DFT results

[PET-MAD-S 1.6 (machine-learned potential)] HfSi₅N₈ (Pm, monoclinic): average volume per atom = 11.4 Å3/atom
[PET-MAD-S 1.6 (machine-learned potential)] LiInIr4O8 (F-43m), -1% biaxial strain in the (001) plane: average volume per atom = 11.9 Å3/atom
[DFT (LDA)] CuPbBi₂ (P4/mmm, tetragonal): average volume per atom = 24.9 Å3/atom
[rev-vdW-DF2] Hf₂SeSCl₄ (P4/mmm, tetragonal): average volume per atom = 30.9 Å3/atom